{"compound": "VZrHfTe6", "space_group": "R3", "method": "r²SCAN+D3(BJ)", "formation energy [eV/atom]": -0.81}
{"compound": "Sn3Pd3Cu5", "space_group": "Cm", "method": "LDA", "remark": "doubtful: it includes the strain energy of another functional's geometry", "formation energy [eV/atom]": -0.17}
{"compound": "ScYN2", "space_group": "C2/m", "method": "PBEsol", "formation energy [eV/atom]": -1.93}
{"compound": "rock-salt InAs", "space_group": "Fm-3m", "method": "r2SCAN", "formation energy [eV/atom]": -0.16, "expt.": "InAs (F-43m): formation enthalpy = -58.6 kJ/mol (298 K)"}